Simulation summary

## RbNb3Mo2O14 (space group R-3m)
DD-r2SCANH with spin-orbit coupling results
calculated band gap: 4.7 eV

## Mn4Al7 (space group I4/mmm)
r2SCAN results
E_f: -0.2 eV per atom

## CaNb2O4(110) slab (space group Cmcm)
r2SCAN results
WF: 3.7 eV

## GaB4As5 (space group I-4), interstitial hydrogen atom
the study of a defect in HSE06 (with r2SCAN+rVV10's lattice and size correction) results
HSE06 donor ionization energy: 1.11 eV
defect acceptor charge transition level (CTL) relative to EV from the HSE06 hybrid functional: 0.86 eV
HSE06 depth of the defect's deepest level from the nearer band edge: 0.86 eV
HSE06 defect formation energy of interstitial hydrogen in the +1 charge state (Fermi level at the VBM, H2 gas reservoir): 1.87 eV

## CuMg30InV16O72 (space group P3)
r2SCAN results
ΔE vs. competing phases: 81 meV/atom
cohesive energy Ec: 5.53 eV per atom

## Ni2Hf3S6 (space group P31m)
HSE06 with spin-orbit coupling results
offset of the lowest direct bandgap above the fundamental bandgap (HSE06 hybrid functional with spin–orbit interaction): 0.69 eV
SOC-induced band gap narrowing (HSE06): 0.01 eV

## Co3B (space group I4/mcm)
r2SCAN results
D_calc: 8.43 g cm⁻³
ΔE vs. competing phases: 77 meV/atom
cohesive energy Ec: 5.16 eV per atom
DOS at EF: 0.72 per eV per atom
experiment: Co3B (orthorhombic, Pnma): density = 8.13 g/cm³ (theoretical density)

## Nb15O37 (space group Fmmm)
r2SCAN results
E_f: -2.9 eV per atom

## La2MgTiO6 (space group P21/c)
PBEsol results
K0: 155 GPa

## Ni3Ge2 (space group R-3m)
r2SCAN results
calculated band gap: 0.0 eV

## NiIrSi4 (space group I41/amd)
r2SCAN results
calculated band gap: 0.0 eV

## α-NaAlO2
r2SCAN results
D_calc: 3.62 g cm⁻³
ΔE vs. competing phases: 29 meV/atom
cohesive energy Ec: 5.37 eV per atom
experiment: density = 3.61 g/cm³ (α-NaFeO2 type, high-pressure form, synthesised at 110 kbar and 900 C)

## TlBa2InO5(110) slab (space group Ima2)
r2SCAN results
surface energy per unit area: 1.0 J/m²

## Al2(CN2)3(110) slab (space group C2/m)
r2SCAN results
surface energy per unit area: 0.5 J/m²

## Ca7Cd2Se3S6 (space group P-3m1), (01-16) surface
r2SCAN+rVV10 results
surface energy per unit area: 0.6 J/m²

## PtGe2Te2I2Br2 (space group P-3m1)
rev-vdW-DF2 results
magnetic moment per atom: 0.0 Bohr magnetons per atom

## ScHf2TaC4 (space group R-3m)
r2SCAN results
shear modulus G: 178 GPa
Young's modulus: 428 GPa

## KAlSe2 (space group I4/mcm)
r2SCAN results
D_calc: 3.55 g cm⁻³
ΔE vs. competing phases: 31 meV/atom
cohesive energy Ec: 3.70 eV per atom

## La2CeYTi2O10 (space group Pm)
r2SCAN results
remark: the magnetic order is undecided
highest magnetic moment on any atom: 0.92 Bohr magnetons
magnetisation μ0M: 0.05 T
magnetic energy difference ΔE = E_other − EFM (lowest-energy other order): 0.0 meV per magnetic atom

## RaGe3 (space group P63/mmc)
r2SCAN+rVV10 results
average volume per atom: 27 Å³ per atom

## DyRuSi2 (space group Cmcm)
r2SCAN results
shear modulus G: 75 GPa
Young's modulus: 189 GPa

## La2S3 (space group Ia-3)
r2SCAN+rVV10 results
D_calc: 4.13 g cm⁻³
ΔE vs. competing phases: 73 meV/atom
cohesive energy Ec: 6.00 eV per atom
experiment: La2S3 (cubic, I-43d): density = 4.9 g/cm³ (298 K); La2S3 (phase not stated): cohesive energy = 6.04 eV per atom (heats of formation)

## LiCu2TaTe4 (space group P-42m)
r2SCAN+rVV10 results
D_calc: 6.11 g cm⁻³
ΔE vs. competing phases: 34 meV/atom
cohesive energy Ec: 3.97 eV per atom

## MgCdTe2 (space group P-4m2)
G0W0 with spin-orbit coupling results
calculated band gap: 2.5 eV